Computed values

crystal, symmetry, system, functional, remark, result
gas-phase ligand exchange Ru(CH3)Cp(CO)2 + AlCl3 → Ru(CH3)Cl(CO)2 + AlCpCl2, -, -, transition-state theory with Eckart tunneling on PW6B95-D3(BJ)//ωB97X-D3(BJ), "not checked against measurements; in ωB97M-V at 300 °C it's limited by the products' separation, so only an upper bound; a lower saddle may exist", "log10 of the rate constant in cm³ molecule⁻¹ s⁻¹ (100 °C, high-pressure limit) -29.0; log10 of the rate constant in cm³ molecule⁻¹ s⁻¹ (200 °C, high-pressure limit) -24.4; log10 of the rate constant in cm³ molecule⁻¹ s⁻¹ (300 °C, high-pressure limit) -21.4; log10 of the rate constant in cm³ molecule⁻¹ s⁻¹ (400 °C, high-pressure limit) -19.4"
single Ge atom adsorbed on clean InP(110), -, -, r2SCAN+rVV10, not checked against measurements, adsorption energy from the free atom (negative if bound) -2.594 eV
hydroxylated m-ZrO₂ (1̄11) bearing 4.5 bridge-bonded OH groups per nm², -, "recoil ejection of Zr from the surface, 23.0 eV Zr recoil perpendicular to and away from the surface, site 2.05 Å below the outermost atom, 6 Zr–O surface bonds, cell area 1.33 nm², 0 K, one run", r2SCAN molecular dynamics, "may be off, as the trajectory didn't conserve energy well", angle of its flight from the normal (as the ZrO2 comes clear) 50 degrees; kinetic energy of its lateral motion (as the ZrO2 comes clear) 1.30 eV; kinetic energy of its rotation and vibration (as the ZrO2 comes clear) 1.90 eV; kinetic energy of the slab (as the ZrO2 comes clear) 4.56 eV; largest displacement in the slab (as the ZrO2 comes clear) 3.04 Å
MgZn7Se8, F-43m, "interstitial P, an ordered alloy", DFT-r2SCAN, the spin is unsure; a lower state may be missing; the guest may have taken a host atom's site, unpaired electrons (charge +3) 0.0